At the DFT (r2SCAN) level, H interstitial defect in amorphous InGaZnO4 (remark: a learned potential made the glass; not checked against measurements; some of its traps are shallow in r2SCAN, and may ionise in a larger cell) shows a standard deviation over sites of the energy as a hydroxyl beside two trapped electrons less that as a hydride (charge -1) of 0.42 eV.